Calculated properties

binary-encounter-Bethe (BEB) theory on Hartree-Fock orbitals with an ωB97M-V threshold run on gaseous F3NO, name: trifluoramine oxide (remark: not checked against measurements) finished: total electron-impact ionization cross section at 200 eV = 5.21 Å², total electron-impact ionization cross section at 500 eV = 3.54 Å², total electron-impact ionization cross section at 1000 eV = 2.28 Å²
binary-encounter-Bethe (BEB) theory on Hartree-Fock orbitals with an ωB97M-V threshold run on gaseous GeH4, name: germane (remark: not checked against measurements) finished: total electron-impact ionization cross section at 200 eV = 3.58 Å², total electron-impact ionization cross section at 500 eV = 1.96 Å², total electron-impact ionization cross section at 1000 eV = 1.15 Å²
binary-encounter-Bethe (BEB) theory on Hartree-Fock orbitals with an ωB97M-V threshold run on gaseous MoF5(OH), name: pentafluoro(hydroxo)molybdenum (remark: not checked against measurements; Hartree-Fock's electronic state may differ from DFT's) finished: total electron-impact ionization cross section at 200 eV = 8.74 Å², total electron-impact ionization cross section at 500 eV = 5.93 Å², total electron-impact ionization cross section at 1000 eV = 3.82 Å²
binary-encounter-Bethe (BEB) theory on Hartree-Fock orbitals with an ωB97M-V threshold run on gaseous HfFCl3, name: trichlorofluorohafnium (remark: not checked against measurements; Hartree-Fock's electronic state may differ from DFT's) finished: total electron-impact ionization cross section at 200 eV = 10.1 Å², total electron-impact ionization cross section at 500 eV = 6.01 Å², total electron-impact ionization cross section at 1000 eV = 3.67 Å²